Calculated properties

NbReO₆ (#1); r2SCAN+U; magnetization M 0.00 Bohr magnetons per atom
alpha-MoCl3 (C2/m); r2SCAN+rVV10; magnetization M 0.00 Bohr magnetons per atom
potassium hexachlorotantalate(V) (#216); DFT (r2SCAN); magnetization M 0.00 Bohr magnetons per atom
U₂O₂Cl₅ (#12); DFT (r2SCAN); magnetization M 0.00 Bohr magnetons per atom